Simulation summary

Calculations on orthorhombic Ag6MnO5 (No. 63) with PBE+U yield a lattice constant a of 10.71 Å, a lattice constant b of 6.140 Å and a lattice constant c of 10.59 Å.
With DFT-LDA, we obtain for hexagonal Li6NAs (No. 187) a computed smallest direct gap of 1.188 eV.
With rSCAN, we obtain for trigonal GaAlAsSb (No. 156) a hole mass (harmonic mean over directions) of 0.171 m_e.
With PET-MAD-S 1.6 (machine-learned potential), we obtain for V3GeTe5Se (Fmm2) (remark: without LO-TO splitting) a highest zone-center phonon frequency of 271 cm-1.
With DFT (PBE), we obtain for orthorhombic MgCdHg2S4 (No. 25) a mean electron effective mass of 0.10 m_e.
With DFT (PBE), we obtain for orthorhombic NiAuSn8 (No. 21) (+1% isotropic strain within the (001) plane) a density of states within about 0.2 eV of the Fermi level of 0.451 states/eV per atom and a mean in-plane stress, positive in tension of 0.910 GPa.
Calculations on tetragonal TiRuIrAl (No. 99) (-1% [110] uniaxial strain) with DFT (PBE) yield a lowest optical phonon at the zone centre (negative if imaginary) of 136.1 cm⁻¹.
With AM05, we obtain for SrGaNO2 (P4/mmm) a volume of 12.4 Å³/atom.
Calculations on trigonal Sr2PbMgNb2O9 (No. 164) (at p = 15 GPa) with DFT (PBE) yield a lattice constant a of 5.554 Å, a lattice constant c of 6.804 Å, a density of 6.728 g/cm³, a mean distance to the nearest neighbour of 2.101 Å, a shortest distance from Mg to its first shell of neighbours of 1.975 Å and a longest distance from Mg to its first shell of neighbours of 1.975 Å.
With optB88-vdW, we obtain for rhombohedral AgCu2Al (No. 166) a density of states within about 0.2 eV of the Fermi level of 0.273 states/eV per atom.
Measurements on Si0.5Ge0.5 (alloy, amorphous) find an optical gap of 1.45 eV (film, hydrogenated a-Si,Ge:H, about 50 at.% Ge, glow discharge, Tauc plot). Calculations on 2H-Si0.5Ge0.5 (+1.6% isotropic strain within the (10-10) plane) with DFT (PBE) yield a computed band gap of 0.22 eV.
With DFT (PBE), we obtain for rhombohedral Li2TiMoO6 (No. 146) a computed band gap of 2.63 eV.